Calculated properties

When a rhombohedral lithium bismuthate(11-20) slab [No. 167] (film 10.8 angstroms in thickness) is calculated with PBE (remark: doubtful: it includes the strain energy of another functional's geometry), the surface energy is 1.1 J/m².
When a neutral vacancy on the oxygen sublattice (V_O) (site 1 of 2) in tetragonal Hf3 O8 Zr1 [No. 121] (supercell size: 24 atoms) is calculated with HSE06, the calculated largest energy gap near the Fermi level is 3.232 eV and the calculated energy of the lowest unoccupied state relative to the highest occupied state is 2.090 eV.